Calculated properties

We ran r2SCAN meta-GGA on the 193Ir Mössbauer resonance in monoclinic Sr2Ag2IrO6 (C2/m, No. 12) and found that its QS(Ir) is -4.57 mm/s, its V_zz(Ir) is -29.5 ×10²¹ V/m² and its quadrupole asymmetry parameter for iridium is 0.19.